Task: estimate the harmonic transition-state theory on RPBE//rev-vdW-DF2 result for Al(CH3)2ClI* → Al(CH3)2I* + Cl*, Al/Cu-terminated θ-CuAl2(101).
Answer: log₁₀ of the forward rate constant k_f (s⁻¹) at 200 °C 8.5, log₁₀ of the forward rate constant k_f (s⁻¹) at 300 °C 9.2 and log₁₀ of the forward rate constant k_f (s⁻¹) at 400 °C 9.6

Task: estimate the r2SCAN result for B-site Sn in c-boron monoarsenide (global-minimum configuration found for each charge state) (remark: not checked against measurements).
Answer: triply degenerate eigenvalue of the elastic dipole tensor (q = +1, E_F = E_v, > 0 for dilatation of the crystal) 22.0 eV

Q: What does rev-vdW-DF2 give for Mn_2 on Si(111) terminated with 1 ML CH3, counted as one CH3 per top Si atom (most stable configuration found, no reaction with the surface) (remark: the same calculation in r2SCAN+rVV10 missed its lab check; may include a change of the surface itself; an atom lies within the surface; rests on an intact structure that is metastable against reacting with the surface)?
A: The per-atom atomisation energy of the adsorbed cluster into gas-phase atoms, leaving the clean slab is 1.55 eV.

Task: estimate the PBEsol result for W diffusion along the Σ3 (111)[1-10] symmetric tilt grain boundary in bcc Mo (remark: the same calculation in r2SCAN missed its lab check).
Answer: E_m of the substitutional W–Mo vacancy pair along [1-10] 1.33 eV, E_m of the substitutional W–Mo vacancy pair along [11-2] 1.33 eV, W interstitial/interstitialcy migration energy, [1-10] direction 1.52 eV and W interstitial/interstitialcy migration energy, [11-2] direction 1.53 eV

Task: estimate the rev-vdW-DF2 result for the band of the W-O stretch of O bonded to C and W (mixed with the symmetric W-C stretch of C bonded to O, Ru and two W; one mode per cell) at the reacting site after the step Ru(dmbd)(CO)3 → Ru(dmbd)(CO)2* + CO* (dmbd = 2,3-dimethylbutadiene) on adsorbate-free W(110) (supercell cross-section 1.1 nm²) (remark: such values missed their lab check in r2SCAN+rVV10; the product may have lower forms).
Answer: harmonic wavenumber 342 cm⁻¹

Q: What does r2SCAN give for non-centrosymmetric orthorhombic Pca21 Hf0.5Zr0.5O2 with Se on 6.25% of the anion positions (no applied stress, one quasirandom Hf16Zr16O60Se4 supercell, single-domain homogeneous reversal by way of the T phase (P4_2/nmc)) (remark: not checked against measurements; the tetragonal structure is no minimum here, so the path may pass by others)?
A: The energy of the switched state referenced to the as-built state, dopants staying on the same sites is 6.9 meV per formula unit and the spontaneous polarization P_s (half the switched charge along c) is 62.7 μC/cm².

Q: What does DD-r2SCAN give for Mg-site Re in periclase (magnesia) (μ_tot(q = +3) = 2 μB, μ_tot(q = +2) = 3 μB) (remark: the carrier changes its orbital on the way; from an extrapolated curve; such barriers missed their lab check, and real ones can be far lower)?
A: The classical barrier to hole trapping by the defect in charge state +2, from configuration-coordinate curves is 0.06 eV.

Task: estimate the r2SCAN+rVV10 result for a surface Zn atom (bonded to 3 O, and to N of the adsorbate; 0.1 Å below the adsorbate-free surface's top heavy atom; one of 2 alike) beside the adsorbed product of the step Sn(NMe2)4 → Sn(NMe2)3* + NMe2* on ZnO(10-10) (wurtzite, clean surface) (surface concentration Γ = 0.75 nm⁻²) (remark: the product may have lower forms).
Answer: minimum bond distance r_min(Zn–O) 1.94 Å, longest Zn–O bond length 2.03 Å and zinc–nitrogen bond distance to the adsorbate 2.08 Å